Crystal  Symmetry  Functional  Result
La$_{2}$YGaN  P4/mmm  r2SCAN meta-GGA  interband ε2 (0.5 eV) 4.6; interband ε2 (0.75 eV) 11; interband ε2 (1 eV) 23; interband ε2 (1.25 eV) 27; interband ε2 (1.5 eV) 37; interband ε2 (2 eV) 17
Ta2Ru5As  Pbam  r2SCAN meta-GGA  quadrupole coupling size (As) 80.1 MHz; highest NQR line (As) 42.1 MHz
Mn$_{3}$CrTe$_{4}$  P$\bar{3}$m1  r2SCAN meta-GGA  volume 24.0 Å³ per atom
AgN3O4  Pbca, orthorhombic  r2SCAN meta-GGA  electron mass (along c) 4.7 m_e; electron mass (along b) 7.6 m_e; electron mass (along a) 7.9 m_e